Simulation summary

Q: What does r²SCAN give for CdSc4Sb4Se (R3m) (on the lattice of CdAl4Sb4Se)?
A: The electron effective mass is 1.80 m0.